Simulation summary

Q: What does r2SCAN+rVV10 give for the (001) surface of BaAg2SnSe4 (space group I222) (ending in AgSe2 over BaSn)?
A: The tensile surface stress τ averaged over in-plane directions is 0.8 N/m.

Task: estimate the r2SCAN with HSE06 band edges result for As-site O in BeSnAsP (space group I212121, orthorhombic) (optimal growth conditions for forming the defect).
Answer: E_form (EF at midgap) 3.22 eV

Task: estimate the hybrid DFT (HSE06) result for As-site O adjacent to a Ga-on-As antisite defect in ZB GaAs (remark: shallow levels aren't counted).
Answer: most positive stable net charge 1 e and lowest stable charge state q_min -1 e

Q: What does hybrid DFT (HSE06) give for O-site F in β-Ga2O3 (space group C2/m, monoclinic) (4i Wyckoff site with reduced coordinates (0.16, 0, 0.61))?
A: The (+1/0) donor level above the valence band is 4.18 eV and the (+1/0) donor level below the conduction band is 0.03 eV.

Q: What does DFT (r2SCAN) give for the (011) face of LiYSiO4 (space group P21/c, monoclinic) (terminated by Li over O)?
A: The surface formation energy is 1.00 J/m^2.

Task: estimate the r2SCAN+rVV10 result for the (110) face of defect chalcopyrite ZnIn2Se4 (terminated by a half-occupied layer of ZnIn over Se, from the bulk band edges).
Answer: CBM depth below vacuum 4.51 eV

Q: What does r2SCAN with HSE06 band edges give for a missing Ca atom in Ca3(PO4)2 (space group R-3m, rhombohedral) (6c position, (x, y, z) = (0, 0, 0.2), growth chemical potentials minimizing the defect's E_form) (remark: further charges may be stable)?
A: The formation energy (charge +1, Fermi level at VBM) is 3.57 eV, the formation energy (charge -1, Fermi level at VBM) is 3.67 eV and the formation energy (charge -2, Fermi level at VBM) is 5.32 eV.

Task: estimate the r2SCAN with HSE06 band edges result for C on S's site in zinc-blende ZnS (space group F-43m).
Answer: (0/−1) acceptor level above the valence band 0.99 eV, (0/−1) acceptor level below the conduction band 2.38 eV, (−1/−2) double acceptor level above the valence band 2.04 eV and (−1/−2) double acceptor level below the conduction band 1.33 eV

Task: estimate the DFT (r2SCAN) result for a vacancy of O next to interstitial H in ZrSiO4 (space group I41/amd).
Answer: complex binding energy (positive if bound) for (v_O-H_i)⁺³ from v_O⁺² + H_i⁺¹ -0.12 eV, complex binding energy (positive if bound) for (v_O-H_i)⁻¹ from v_O⁰ + H_i⁻¹ 0.66 eV, complex binding energy (positive if bound) for (v_O-H_i)⁻² from v_O⁻¹ + H_i⁻¹ 0.96 eV and complex binding energy (positive if bound) for (v_O-H_i)⁻³ from v_O⁻² + H_i⁻¹ 0.72 eV

Task: estimate the DFT (r2SCAN) result for the (0001) face of Ba5In2Al2IrO13Cl (space group P63/mmc, hexagonal) (terminated by a half-occupied layer of BaOCl over Al).
Answer: surface formation energy 1.04 J/m^2

Task: estimate the DD-RSH-CAM result for Mg on In's site in InAlSb2 (space group R3m).
Answer: (0/−1) acceptor level above the valence band 0.03 eV and (0/−1) acceptor level below the conduction band 1.20 eV

Q: What does r2SCAN with HSE06 band edges give for a H interstitial in IrPTe (space group Pbca, orthorhombic) (optimal growth conditions for forming the defect)?
A: The formation energy (charge +1, Fermi level at VBM) is 1.01 eV and the formation energy (charge -1, Fermi level at VBM) is 3.32 eV.

Q: What does DFT (r2SCAN) give for a random mixed crystal of GaN0.036As0.964 (space group F-43m, cubic)?
A: The ΔEf is -0.43 eV per atom.

Q: What does r2SCAN+rVV10 with HSE06 band edges give for a missing Si atom in ordered CdGe0.5Si0.5As2 (space group I-4, tetragonal) (optimal growth conditions for forming the defect) (remark: further charges may be stable)?
A: The formation energy (charge -4, Fermi level at VBM) is 5.68 eV.

Q: What does r2SCAN with HSE06 band edges give for monoclinic Sr2ZnWO6 (remark: only lower bounds; The perfect crystal gains by a distortion that a defect or a carrier set off in another calculation, so it is probably unstable at 0 K, and these numbers are for the undistorted form)?
A: The p-type limit of EF − EV is 1.75 eV and the EC − EF at the n-type dopability limit is 0.51 eV.

Q: What does r2SCAN with HSE06 band edges give for S-site N in copper aluminum sulfide (CuAlS2) (space group P-4m2, tetragonal) (optimal growth conditions for forming the defect) (remark: further charges may be stable)?
A: The E_form (EF at midgap) is 1.34 eV.

Task: estimate the DD-RSH-CAM result for Sb-site Na in orthorhombic Sb2Se3 (4c position, (x, y, z) = (0.03, 0.25, 0.17)) (remark: further charges may be stable).
Answer: (0/−2) transition level above the valence band 0.47 eV and (0/−2) transition level below the conduction band 0.91 eV

Task: estimate the r2SCAN with HSE06 band edges result for a missing Hf atom in ordered Hf0.5Zr0.5O2 (space group Cmmm, orthorhombic).
Answer: (+1/0) donor level above the valence band 1.01 eV, (+1/0) donor level below the conduction band 4.29 eV, (0/−1) acceptor level above the valence band 1.17 eV and (0/−1) acceptor level below the conduction band 4.13 eV

Q: What does DFT (r2SCAN) give for the (001) surface of ThCo2Sn2 (space group P4/nmm) (ending in half a plane of Sn over Co)?
A: The local moment on the cobalt atoms nearest the surface is 0.20 μ_B.

Q: What does hybrid DFT (HSE06) give for Sn vacancy in Mg2SnSiP4 (space group I-4) (remark: further charges may be stable)?
A: The (+2/+1) double donor level above the valence band is 1.05 eV, the (+2/+1) double donor level below the conduction band is 1.30 eV, the (+1/0) donor level above the valence band is 1.09 eV, the (+1/0) donor level below the conduction band is 1.26 eV, the (0/−2) transition level above the valence band is 2.14 eV and the (0/−2) transition level below the conduction band is 0.20 eV.

Task: estimate the r2SCAN with HSE06 band edges result for O-site F in rhombohedral BaBiO3 (optimal growth conditions for forming the defect) (remark: further charges may be stable).
Answer: E_form (EF at midgap) 0.62 eV

Q: What does hybrid DFT (HSE06) give for the (010) face of SrCaCo(PO4)2 (space group P-1, triclinic) (terminated by O over O (out of PO), a half-occupied layer of O, P (out of PO) and Co, from the bulk band edges)?
A: The ionization potential is 7.45 eV.

Task: estimate the DFT (r2SCAN) result for the (110) face of Mg-Ag-In compound MgAg2In (space group Fm-3m, cubic) (terminated by MgAg2In over MgAg2In).
Answer: outward displacement of the outermost Ag atoms relative to the slab centre -0.02 angstrom, outward displacement of the outermost Mg atoms relative to the slab centre 0.04 angstrom and outward displacement of the outermost In atoms relative to the slab centre 0.22 angstrom

Q: What does DFT (r2SCAN) give for the (110) face of calcium copper oxide (CaCu2O3) (space group Pmmn, orthorhombic) (terminated by a half-occupied layer of O over Cu, O and Ca)?
A: The surface formation energy is 1.03 J/m^2.